Calculated properties

compound	system	functional	remark	jump length across the barrier [Å]	largest shift in position of a glass atom from before to after the hop [Å]	ΔE‡ for that one hop from the shallower to the deeper site (coarser settings) [eV]	ΔE‡ for that one hop from the deeper to the shallower site (coarser settings) [eV]
InGaZnO₄ glass	one N2 molecule, at one cell's bottleneck, in a ring of 4 In, 2 Zn and 6 O atoms, centred 1.84 Å from the nearest atom of the undisturbed glass, closest contact N to Zn 2.06 Å	r2SCAN+rVV10	a learned potential made the glass; bonds of the glass change; a lower path may be missing	2.4	2.1	1.00	1.20